With r²SCAN, we obtain for Ti4InBi (Cmmm) a log moment slope with log volume of 4.08 and a hydrostatic bulk modulus of 99.0 GPa.
Calculations on Ta2Ru5B2P (P4/mbm) with r²SCAN yield a permittivity at 633 nm (ε1) of 19 and a permittivity at 633 nm (ε2) of 25.
With r2SCAN+rVV10 shifted to the HSE06 gap, we obtain for FrSrSb (P4/nmm) a calculated onset above band gap of 0.45 eV, an onset of direct absorption at 10 per μm of 2.25 eV, a direct absorption at 589 nm of 1.3 per μm and an efficiency of an ideal solar cell 0.5 μm thick by direct absorption of 15.9 %.
With r2SCAN+rVV10, we obtain for In₇Se₁₀ (R32, no. 155) a hole mass (in the ab plane) of 4.1 m_e and a hole mass (along c) of 4.6 m_e.
Calculations on Nb₉Te₂S₃ (P2₁/m, no. 11) with r²SCAN yield an energy of formation of -0.66 eV per atom.
With r²SCAN, we obtain for Sr₂Ir₄AlSi₃ (P4̄m2, no. 115) a mean Bader basin volume (Sr) of 16.2 Å³, a mean Bader basin volume (Ir) of 25.5 Å³, a mean Bader basin volume (Al) of 6.3 Å³ and a mean Bader basin volume (Si) of 12.4 Å³.
With r²SCAN, we obtain for Hf2Fe3Ge (R-3m) a site moments (Hf) of -0.50 μB, a site moments (Fe) of 2.17 μB and a site moments (Ge) of -0.04 μB.
With r²SCAN, we obtain for LiCa₂PuO₆ (P2₁/c, no. 14) a magnetisation of 0.093 T.
With r²SCAN, we obtain for Ti₃Mo (Fm3̄m, no. 225) a magnetisation of 0.47 T and a spin polarisation at Fermi level of 18 %.
With r²SCAN, we obtain for Fr₂HfTe₃O₁₂ (R3̄m, no. 166) a field gradient Vzz (Te) of -18.1 ×10²¹ V/m² and a field gradient's asymmetry (Te) of 0.31.
With r2SCAN+rVV10, we obtain for Zr₅P₂Se₄ (R3̄m, no. 166) an electrons per atom (filled shells, Zr 4d) of 3.1, a band centre from the Fermi level (filled shells, Zr 4d) of -3.17 eV, an electrons per atom (filled shells, P 3p) of 3.7, a band centre from the Fermi level (filled shells, P 3p) of -4.22 eV, an electrons per atom (filled shells, Se 4p) of 4.5 and a band centre from the Fermi level (filled shells, Se 4p) of -3.91 eV.
With r2SCAN+rVV10, we obtain for C14H14CdN2O5 (P-1) an elastic constant (C24) of -14.7 GPa, an elastic constant (C25) of -6.6 GPa, an elastic constant (C26) of -1.0 GPa, an elastic constant (C34) of -13.0 GPa, an elastic constant (C35) of -4.2 GPa and an elastic constant (C36) of 1.5 GPa.